Simulation summary

* Ga2B5N6P in R3m, C substituting for N (site 1 of 6), 16.7% C: LDA density of states within about 0.4 eV of the Fermi level 0.119 states/eV per atom
* rhombohedral Zr2TaSe6 in R-3, rhombohedral, sheet, 1 layer: HISS+SOC work function 5.04 eV
* Cd3Ga2HfO8 in P1, Ag substituting for Cd (site 3 of 3), 1 in 6: r²SCAN substitution energy 2.81 eV
* monoclinic HgGePAs in Cc, monoclinic: GGA-PBEsol elastic Debye temperature 256.0 K
* WPt5 in Cmmm, (100) surface, 3.9 Å film: HSE density of states within about 0.2 eV of the Fermi level 0.500 states/eV per atom
* rhombohedral B2CV6 in R-3, rhombohedral: r²SCAN density 5.608 g/cm³, mean distance to the nearest neighbour 2.049 Å, lattice constant a 5.049 Å, lattice constant c 13.65 Å, mean distance from C to its 6 nearest neighbours 2.039 Å, mean distance from B to its 6 nearest neighbours 2.085 Å
* hexagonal FePt5 in P-62m, hexagonal: PBEsol+DMFT largest lasting moment of a d shell in the paramagnet 2.973 μB, largest instantaneous moment of a d shell 3.100 μB
* trigonal HfPtS2Se2 in P3m1, trigonal, arsenic-on-selenium substitution (AsSe) (next to 3 Pt), 1 in 8: optB88-vdW (remark: doubtful: it includes the strain energy of another functional's geometry) substitution energy 0.85 eV
* MoSTe in P-6m2, Se substituting for S, 1 in 8: r²SCAN+rVV10 lattice constant a 3.355 Å, lattice constant c 13.38 Å, mean distance from the doped site to its 3 nearest neighbours 2.566 Å, change in volume per atom 0.894 %
* rhombohedral MoAl5 in R-3c, rhombohedral, copper-on-molybdenum substitution (CuMo), 1 in 8: optB88-vdW (remark: doubtful: it includes the strain energy of another functional's geometry) substitution energy 2.25 eV
* monoclinic Ca2Ir2InSn3 in Cm, monoclinic, neutral calcium vacancy defect (VCa) (next to 3 In, 3 Ir and 7 Sn), 32-atom cell, from the pure elements: PET-OMat-S (machine-learned potential) defect formation energy 2.45 eV
* VNi6In in P4/mmm, neutral In-on-Ni antisite (next to 8 Ni and 4 V), 32-atom cell, from the pure elements: r²SCAN-L (remark: doubtful: it includes the strain energy of another functional's geometry) defect formation energy 1.86 eV
* orthorhombic GeSiO4(010) surface in Cmmm, orthorhombic, 12.3 Å film: r²SCAN ionization energy 8.13 eV
* hexagonal Sc2Fe3Si(10-10) surface in P63/mmc, hexagonal, 12.7 Å film: HSE net moment 1.01 μB/atom
* double perovskite Ca2AlNbO6: MACE-MPA-0 (machine-learned potential) bulk modulus 169 GPa
* K2CuIrH6 in P-3m1, neutral Ir vacancy, 60-atom cell: GGA-PBEsol net spin moment of the cell 1 μB, largest spin moment on one atom 0.146 μB
* CaCr2B6 in Immm, neutral B vacancy (site 2 of 2), 27-atom cell: BEEF-vdW density of states within about 0.4 eV of the Fermi level 0.476 states/eV per atom, spin polarisation near the Fermi level 4.48 %, net spin moment of the cell 1.97 μB, largest spin moment on one atom 1.265 μB
* scheelite-type cesium pertechnetate(100) surface in I41/a, tetragonal, 9.0 Å film: HSE12s electron affinity 3.90 eV
* tetragonal Ti2RuAu(110) surface in P4/mmm, tetragonal, 10.7 Å film: BEEF-vdW (remark: doubtful: it includes the strain energy of another functional's geometry) surface energy 1.70 J/m2
* rhombohedral RuCoNi2 in R-3m, rhombohedral: GGA-PBEsol elastic constant C12 197.4 GPa, elastic constant C13 134.9 GPa, elastic constant C33 452.2 GPa, elastic constant C44 114.7 GPa, largest spin moment on one atom 1.712 μB, Poisson's ratio (Hill average) 0.294
* InGeS3 in P-31m: SevenNet-l3i5+D3(BJ) (machine-learned potential) energy of formation -0.54 eV/atom
* half-Heusler TiPtGe in F-43m, cubic, yttrium-on-platinum substitution (YPt), 1 in 8: r²SCAN substitution energy 6.71 eV
* monoclinic Nb3S in C2, monoclinic, zirconium-on-niobium substitution (ZrNb) (4-fold site), 1 in 24: r²SCAN density of states within about 0.4 eV of the Fermi level 0.609 states/eV per atom
* trigonal CeTi2O6(10-11) surface in P-31m, trigonal, 13.0 Å film: r²SCAN+rVV10 electron affinity 5.49 eV
* tetragonal FePt4Ni4 in I4/mmm, tetragonal: GGA-PBEsol energy of formation -0.14 eV/atom
* monoclinic Cs2TeO2F4 in C2/m, monoclinic, neutral cesium vacancy defect (VCs), 36-atom cell: GGA-PBEsol theoretical widest gap near the Fermi level 3.157 eV, theoretical gap between filled and empty levels 0.000 eV
* tetragonal Ta5W(110) surface in P4/mmm, tetragonal, 9.2 Å film: vdW-DF3-opt1 work function 4.90 eV
* triclinic TaNb5AsP5 in P1, triclinic, neutral phosphorus self-interstitial (P(i)), 48-atom cell: HSE theoretical gap between filled and empty levels 0.000 eV
* Ir3Co in Imm2, (100) surface, 8.1 Å film: GGA-PBEsol net moment 0.46 μB/atom
* rhombohedral nickel trifluoride(11-20) surface in R-3, rhombohedral, 4.8 Å film: r²SCAN net moment 0.25 μB/atom
* orthorhombic Sr2HfS4 in Pbam, orthorhombic, fluorine-on-sulfur substitution (FS) (next to 2 Hf), 1 in 16: GGA-PBEsol substitution energy -1.25 eV
* HBiSe2O6 in Cmc21, sheet, 1 layer: SevenNet-l3i5+D3(BJ) (machine-learned potential) cleavage energy 0.15 J/m2